DFT results

Q: What does PBEsol ΔSCF on r²SCAN+rVV10 geometries give for a surface O atom (bonded to Si, and to Al of the adsorbate; 0.3 Å below the adsorbate-free surface's top heavy atom) beside the adsorbed product of the step O-AlEt2* + H2O → O-AlEt(OH)* + C2H6 (earlier: AlEt3 monomer binds at O-H and loses Et as C2H6) on (101) face of alpha-cristobalite SiO2 carrying 4.9 hydroxyls per square nanometre as single silanols (coverage 0.61 per nm²) (remark: its lab check passed, but had no case like this; the product may have lower forms)?
A: The O 1s XPS binding energy referred to the vacuum level of the surface before adsorption and calibrated to a single measured peak is 536.77 eV and the O 1s CLS relative to the substrate component is -1.17 eV.